Computed values

Crystal & Method & Remark & Electron barrier height [eV] & Hole barrier height [eV] \\
\hline
TiAl (101)/HfO$_{2}$ (011) (Pbca) contact & r2SCAN+rVV10 with HSE06 band edges & this method failed a lab check: a barrier's change between two metals on one substrate & 1.30 & 4.71 \\
TiIr$_{3}$ (100)/SnF$_{3}$ (100) contact & r2SCAN+rVV10 with HSE06 band edges & this method failed a lab check: a barrier's change between two metals on one substrate & 1.59 & 2.38 \\